Mn2VS4 [C2/m] was studied in r²SCAN+rVV10, where its formation energy equals -1.1 eV/atom.
Within r²SCAN+rVV10, BiP2O6F [P-1] is found to have a formation energy of -2.3 eV/atom.
Within r²SCAN+rVV10, the vanadium nickel antimonide V3NiSb5 [Pmma] is found to have a formation energy of -0.1 eV/atom.
Within DFT (r2SCAN), MnAl3Ge [Pmm2] (no spin) is found to have a formation energy of 0.0 eV/atom.